Simulation summary

formula & symmetry & theory & result \\
\hline
trigonal CaF$_6$Sr$_2$ & P$\bar{3}$m1 & r2SCAN+rVV10 & magnetic moment per atom 0.00 μB per atom \\
tetragonal Ca$_5$Zn$_3$(1 1 2) & I4/mcm & r²SCAN & E$_{surf}$ 0.63 J/m² \\